Computed values

Q: What does PET-MAD-S 1.6 (machine-learned potential) give for CsRbBr2F2 in I4mm?
A: The minimum optical phonon frequency ω_min at the Γ point (imaginary modes negative) is 38.44 cm⁻¹.

Task: estimate the DFT-PBEsol result for ordered Ta0.5Nb0.5C in #129.
Answer: minimum optical phonon frequency ω_min at the Γ point (imaginary modes negative) 126.7 cm⁻¹

Q: What does DFT-PBEsol give for ScAuIn in P63/mmc?
A: The minimum optical phonon frequency ω_min at the Γ point (imaginary modes negative) is 54.37 cm⁻¹.

Task: estimate the SevenNet-0 (machine-learned potential) result for RuTlF6 in #166.
Answer: minimum optical phonon frequency ω_min at the Γ point (imaginary modes negative) -51.16 cm⁻¹

Task: estimate the MACE-MPA-0 (machine-learned potential) result for Ir3Co4 in #160.
Answer: minimum optical phonon frequency ω_min at the Γ point (imaginary modes negative) 49.53 cm⁻¹

Task: estimate the SevenNet-0 (machine-learned potential) result for TiTaZnC in #160.
Answer: minimum optical phonon frequency ω_min at the Γ point (imaginary modes negative) 87.54 cm⁻¹

Q: What does PET-MAD-S 1.6 (machine-learned potential) give for CuSnSb in F-43m?
A: The minimum optical phonon frequency ω_min at the Γ point (imaginary modes negative) is 90.59 cm⁻¹.

Q: What does DFT-PBEsol give for Yb5Si3 in #193?
A: The minimum optical phonon frequency ω_min at the Γ point (imaginary modes negative) is 19.75 cm⁻¹.

Q: What does MACE-MPA-0 (machine-learned potential) give for Mg2ZrO4 in C2/m?
A: The minimum optical phonon frequency ω_min at the Γ point (imaginary modes negative) is 120.3 cm⁻¹.

Task: estimate the PET-OMAD-S (machine-learned potential) result for Sr3PbTe4 in #123.
Answer: minimum optical phonon frequency ω_min at the Γ point (imaginary modes negative) 21.16 cm⁻¹

Q: What does SevenNet-l3i5 (machine-learned potential) give for FeCo6Ga3 in #11?
A: The minimum optical phonon frequency ω_min at the Γ point (imaginary modes negative) is 64.82 cm⁻¹.

Q: What does DFT-PBEsol give for Co2Ni3Al2 in #12?
A: The minimum optical phonon frequency ω_min at the Γ point (imaginary modes negative) is 135.7 cm⁻¹.